DFT results

Formula  System  Method  Spin moment inside the atomic spheres of the oxygen at 4.08 fs [μ_B]  Spin moment inside the atomic spheres of the oxygen at 8.01 fs [μ_B]  Spin moment inside the atomic spheres of the oxygen at 14.11 fs [μ_B]  Spin moment inside the atomic spheres of the oxygen at 23.73 fs [μ_B]  Spin moment inside the atomic spheres of the oxygen at 37.56 fs [μ_B]  Spin moment inside the atomic spheres of the oxygen at 51.92 fs [μ_B]
fluorinated α-Al2O3(0001) (15.3 bridging F nm⁻²)  recoil ejection of O from the surface, one trajectory, O atom with 4 O-Al bonds to the surface, 2.07 Å down from the highest atom, given 20.51 eV at 25° from the outward surface normal, random unshadowed azimuth, cell area 1.37 nm², T = 0 K  r2SCAN molecular dynamics  0.00  0.00  0.38  1.10  1.28  1.30